Computed values

## L12 Rh3Nb
PET-OMat-S (machine-learned potential) results
shear modulus (VRH average): 136.0 GPa
Young's modulus (Voigt–Reuss–Hill average): 343.1 GPa
elastic stiffness coefficient c11: 367.1 GPa
elastic stiffness coefficient c12: 176.3 GPa
elastic stiffness coefficient c44: 172.5 GPa

## Ge2CO6 (C222)
MACE-MPA-0+D3(BJ) (machine-learned potential) results
V/N: 13.2 Å^3/atom

## ScGa3N4 (Pm-3m)
PBE results
V/N: 10.3 Å^3/atom

## SiGe (Cm), (001) in-plane biaxial strain of +1%
GFN1-xTB (tight binding) results
total energy per atom referenced to zero strain: 2.196 meV atom⁻¹
direction-averaged in-plane stress σ_ip (positive for tension): 1.490 GPa